Simulation summary

formula; symmetry; system; theory; remark; result; experiment
Ga3AlN4; Pm; neutral N vacancy (site 3 of 4), 32-atom cell, from the pure elements; MACE-MPA-0 (machine-learned potential); -; formation energy 3.93 eV; -
ZrWS2Se2; P3m1, No. 156; -; LDA; -; near-Fermi-level density of states (DOS, window half-width ≈ 0.4 eV) 0.254 states/eV per atom; -
SiGe; R-3m; -; PET-OMat-S (machine-learned potential); -; volume per atom 22.0 Å³/atom; -
HfZrGe2S2; P4mm, No. 99; -; r2SCAN; -; "unit cell dimension a 3.623 angstrom; c lattice constant 8.013 angstrom"; -
Ba2Sr2MoRuO8; Amm2, No. 38; V_O^× center (site 2 of 5), 28-atom supercell, referenced to the pure elements; PBE; -; formation energy 5.07 eV; -
Si4Ge3C; Pm, No. 6; -; LDA; -; near-Fermi-level density of states (DOS, window half-width ≈ 0.4 eV) 0.152 states/eV per atom; -
chromium(III) oxide chloride (CrOCl); -; Se_Cl center in a sheet, Se doping level: 12.5%; PBE; -; "total spin magnetic moment of the cell 23 Bohr magnetons; largest atomic spin magnetic moment 2.764 Bohr magnetons"; -
hexagonal zinc telluride; P63mc, No. 186; (11-20) facet, 8.5 Å thick film; HSE06@PBE; -; ionization energy 5.82 eV; ZnTe (F-43m): ionisation energy 5.79 eV
α-Al2O3; R-3c; Sn substituting for Al, 1 in 16; PBEsol; doubtful: it includes the strain energy of another functional's geometry; energy of substitution 6.72 eV; -
ordered HgSe0.8Te0.2; I-4m2, No. 119; (100) facet, 6.6 Å thick film; PBEsol; -; surface energy per unit area 0.22 J/m2; -
Mg2ZnO3; Immm, No. 71; -; PBEsol0; -; computed band gap 5.12 eV; -
cadmium diiodide (CdI2); -; S_I center in a sheet, doped with 7.14% sulfur, biaxially strained in-plane by +1%; HSE06; doubtful; CBM depth below vacuum 5.79 eV; -
NaAgO2; C2/m, No. 12; (100) facet, 5.6 Å thick film; PBEsol; -; "⟨dNN⟩ 2.086 angstrom; distance between the top and bottom atomic planes of the slab 3.345 angstrom; shortest nearest-neighbor distance 1.996 angstrom"; -
TiWAl6; C2/m, No. 12; Ti_Al^× center (next to 8 Al, 2 Ti and 2 W), 24-atom supercell; AM05; -; near-Fermi-level density of states (DOS, window half-width ≈ 0.4 eV) 0.348 states/eV per atom; -
WTiTeSe3; -; sheet; PBE; -; E_f -0.59 eV atom⁻¹; -
orthorhombic platinum monogermanide; -; (001) facet, 15.2 Å thick film; optB86b-vdW; -; work function 4.77 eV; -